Computed values

Al4TeSe2S (space group P3m1), -1.5% (0001) biaxial strain; CHGNet 0.3.0+D3(BJ) (machine-learned potential); strain energy per atom: 2.843 meV atom⁻¹; mean in-plane stress (negative in compression): -1.200 GPa
TiSnF8, two-dimensional structure, ε_biax = +2% in plane; PET-MAD-S 1.6 (machine-learned potential); strain energy per atom: 8.594 meV atom⁻¹; mean in-plane stress (σ_xx + σ_yy)/2 (negative in compression): 2.039 N/m
Pt2NiAg2Cu7 (space group Pmmm), -3.6% (001) biaxial strain; EAM (force field); strain energy per atom: 13.63 meV atom⁻¹; mean in-plane stress (negative in compression): -5.350 GPa
OsRuB4 (space group Pmm2), -1% (001) biaxial strain; MACE-MPA-0 (machine-learned potential); strain energy per atom: 3.471 meV atom⁻¹; mean in-plane stress (negative in compression): -6.410 GPa
Pb3ZrTi2O9 (space group P4mm), -1.2% (100) biaxial strain; SevenNet-0 (machine-learned potential); strain energy per atom: 1.536 meV atom⁻¹; mean in-plane stress (negative in compression): -1.492 GPa
HfTiSi4 (space group Amm2), under biaxial strain of -1.5% in the (010) plane, other dimensions fixed; GGA-PBE (remark: doubtful); strain energy per atom: 7.041 meV atom⁻¹
marcasite-type RuAs2 (space group Pnnm), -0.75% uniaxial strain along [010]; r2SCAN meta-GGA; strain energy per atom: 1.103 meV atom⁻¹; uniaxial stress (+ tensile, − compressive): -2.804 GPa
CoNiAs2 (space group P-3m1), -2.4% [11-20] uniaxial strain, lateral dimensions fixed; PET-MAD-S 1.6 (machine-learned potential); strain energy per atom: 6.042 meV atom⁻¹; uniaxial stress (+ tensile, − compressive): -5.850 GPa
InAlGa2S6 (space group Cm), -0.75% uniaxial strain along [010]; PET-OMat-S (machine-learned potential); strain energy per atom: 0.402 meV atom⁻¹; uniaxial stress (+ tensile, − compressive): -0.821 GPa
WMoSe3Te (space group P3m1), -0.8% (0001) biaxial strain; rev-vdW-DF2; strain energy per atom: 1.822 meV atom⁻¹; mean in-plane stress (negative in compression): -1.631 GPa
YGaN2 (space group P3m1), -1.2% (0001) biaxial strain; GGA-PBEsol; strain energy per atom: 2.103 meV atom⁻¹; mean in-plane stress (negative in compression): -1.967 GPa
Mg2ZnO3 (space group Immm), -2% (010) biaxial strain; revPBE; strain energy per atom: 8.049 meV atom⁻¹; mean in-plane stress (negative in compression): -6.587 GPa
CaF2-type NiSi2, +1.2% (001) biaxial strain; GFN1-xTB (tight binding); strain energy per atom: 0.064 meV atom⁻¹; mean in-plane stress (negative in compression): 0.098 GPa
Ba2CaWS6 (space group I4/m), +1% biaxial strain in the (100) plane; vdW-DF2; strain energy per atom: 1.402 meV atom⁻¹; mean in-plane stress (negative in compression): 0.824 GPa
ZrSiC2 (space group P63mc), +1.2% (0001) biaxial strain; PET-OMAD-S+D3(BJ) (machine-learned potential); strain energy per atom: 3.519 meV atom⁻¹; mean in-plane stress (negative in compression): 3.528 GPa
zincblende CdS (space group F-43m), under biaxial strain of -3% in the (001) plane, other dimensions fixed; PET-OMat-S (machine-learned potential); strain energy per atom: 17.85 meV atom⁻¹; mean in-plane stress (negative in compression): -3.894 GPa
TiCo6Ge6 (space group P6/mmm), -2.4% (11-20) biaxial strain; CHGNet 0.3.0 (machine-learned potential); strain energy per atom: 8.320 meV atom⁻¹; mean in-plane stress (negative in compression): -4.809 GPa
LiBiI4 (space group Imma), +1% biaxial strain in the (001) plane; GGA-PBE; strain energy per atom: 0.362 meV atom⁻¹; mean in-plane stress (negative in compression): 0.158 GPa
Ge3SiO8 (space group Cmmm), +1.5% (001) biaxial strain; PET-OMAD-S (machine-learned potential); strain energy per atom: 4.608 meV atom⁻¹; mean in-plane stress (negative in compression): 5.244 GPa
Cs6CuAgO2 (space group P-6m2), -1.5% biaxial strain in the (0001) plane; GGA-PBEsol; strain energy per atom: 1.410 meV atom⁻¹; mean in-plane stress (negative in compression): -0.340 GPa
α-GeSe (space group Pnma), +2% (100) biaxial strain; rVV10; strain energy per atom: 5.000 meV atom⁻¹; mean in-plane stress (negative in compression): 1.510 GPa
chalcopyrite AgAlSe2, -3% (100) biaxial strain; PET-OMAD-S+D3(BJ) (machine-learned potential); strain energy per atom: 6.300 meV atom⁻¹; mean in-plane stress (negative in compression): -1.478 GPa
CuAu-ordered Ga2SbAs, applied [110]–[001] shear of +3.38%; GGA-PBE; strain energy per atom: 3.812 meV atom⁻¹; σ_shear: 1.365 GPa
Hf2NbTa2C5 (space group Imm2), +1.5% shear strain between [100] and [001]; GGA-PBE; strain energy per atom: 2.163 meV atom⁻¹; σ_shear: 3.911 GPa
GaTaCGe (space group P3m1), -1% (0001) biaxial strain; SevenNet-0 (machine-learned potential) (remark: doubtful: it relaxed to a cell whose proportions differ from the given one's by over 8%); strain energy per atom: 1.117 meV atom⁻¹; mean in-plane stress (negative in compression): -1.040 GPa
CaGa4O7 (space group C2/c), uniaxial [001] strain of -1%; GFN1-xTB (tight binding); strain energy per atom: 0.462 meV atom⁻¹; uniaxial stress (+ tensile, − compressive): -1.107 GPa
C54 TiSi2, uniaxial [001] strain of -3%; PET-OMAD-S (machine-learned potential); strain energy per atom: 15.28 meV atom⁻¹; uniaxial stress (+ tensile, − compressive): -12.32 GPa
Ge5SiN8 (space group R-3m), -1.5% biaxial strain in the (0001) plane; PET-OMat-S+D3(BJ) (machine-learned potential); strain energy per atom: 8.961 meV atom⁻¹; mean in-plane stress (negative in compression): -10.37 GPa
Cd5Zn2SSe6 (space group R3m), +4.5% (10-10) biaxial strain; Stillinger-Weber (force field); strain energy per atom: 34.62 meV atom⁻¹; mean in-plane stress (negative in compression): 4.633 GPa
Fe3Co3Pt2 (space group Pmmm), uniaxial [100] strain of +0.75%; MACE-MPA-0 (machine-learned potential); strain energy per atom: 0.249 meV atom⁻¹; uniaxial stress (+ tensile, − compressive): 0.843 GPa
W3MoSe8 (space group Imm2), -1.6% (010) biaxial strain; PBE+D3(BJ); strain energy per atom: 7.715 meV atom⁻¹; mean in-plane stress (negative in compression): -3.913 GPa
SnSi2 (space group P3m1), -3.6% biaxial strain in the (0001) plane, other dimensions held; GFN1-xTB (tight binding); strain energy per atom: 30.47 meV atom⁻¹; mean in-plane stress (negative in compression): -5.578 GPa